Within HSE06, Ni₈N (space group Fm3̄m) (remark: doubtful: it includes the strain energy of another functional's geometry) is found to have a ΔE_f of 0.06 eV per atom.
Zr3Ti3Ge2Si (space group P-62m) was studied in r2SCAN, where its ΔE_f equals -0.86 eV per atom.
Co₂Ni₅Pt₃Cu₆ (space group P1) was studied in MACE-MPA-0 (machine-learned potential), where its ΔE_f equals -0.02 eV per atom.
Within r2SCAN, IrNi2AgO6 (space group R3) (remark: doubtful) is found to have a ΔE_f of -0.76 eV per atom.
IrInO₄ (space group P2₁/c) was studied in revTPSS (remark: doubtful: it includes the strain energy of another functional's geometry), where its ΔE_f equals -0.97 eV per atom.
Ba₄SbBiO (space group I4mm) was studied in PBEsol, where its ΔE_f equals -1.54 eV per atom.
Within vdW-DF-C09, LaY₂Cu (space group P4/mmm) (remark: doubtful: it includes the strain energy of another functional's geometry) is found to have a ΔE_f of -0.04 eV per atom.
Pd6TeS5 (space group R32) was studied in LDA (remark: doubtful: it includes the strain energy of another functional's geometry), where its ΔE_f equals -0.30 eV per atom.
manganese disilicide (MnSi₂) (space group I4/mmm) was studied in r2SCAN, where its ΔE_f equals -0.20 eV per atom.
Zr₂MoB₆ (space group P6/mmm) was studied in r2SCAN, where its ΔE_f equals -0.79 eV per atom.
Within LDA, RbNa₂ReO₄ (space group I4̄) is found to have a ΔE_f of -1.82 eV per atom.
A sheet of CoSe (space group R-3m) (1 layer) was studied in MACE-MPA-0 (machine-learned potential) (remark: doubtful: it includes the strain energy of another functional's geometry), where its ΔE_f equals -0.22 eV per atom.
Sm₂CrMoO₈ (space group I4̄m2) was studied in PBEsol, where its ΔE_f equals -2.57 eV per atom.
Within PBEsol, lanthanum monogermanide (LaGe) (space group Cmcm) is found to have a ΔE_f of -0.89 eV per atom.
Within LDA, InAl₂Sb₃ (space group Cc) (remark: doubtful: it includes the strain energy of another functional's geometry) is found to have a ΔE_f of -0.12 eV per atom.
TiVZn4 (space group P4/mmm) was studied in LDA (remark: doubtful: it includes the strain energy of another functional's geometry), where its ΔE_f equals -0.11 eV per atom.
Ta₄NbSe₄ (space group I4/m) was studied in SCAN+rVV10 (remark: doubtful: it includes the strain energy of another functional's geometry), where its ΔE_f equals -0.52 eV per atom.
Ti₂Mo₃Si₃ (space group Ibam) was studied in PBEsol, where its ΔE_f equals -0.67 eV per atom.
Within PET-OMAD-S (machine-learned potential), Cu₄Si₂Te₃Se₃ (space group P1) is found to have a ΔE_f of -0.14 eV per atom.
CsRbSe6 (space group P1) was studied in r2SCAN, where its ΔE_f equals -0.63 eV per atom.
Ba₂Ca₂Sn₂As₃P (space group Cm) was studied in PBEsol, where its ΔE_f equals -0.87 eV per atom.
ThOHCl (space group R3̄m) was studied in MACE-MPA-0+D3(BJ) (machine-learned potential), where its ΔE_f equals -2.53 eV per atom.
Sc₈As₂SeS₅ (space group Immm) was studied in PBEsol, where its ΔE_f equals -1.81 eV per atom.
Within r2SCAN+SOC, Hf₆In₅Sb (space group Cmmm) (remark: doubtful: it includes the strain energy of another functional's geometry) is found to have a ΔE_f of -0.25 eV per atom.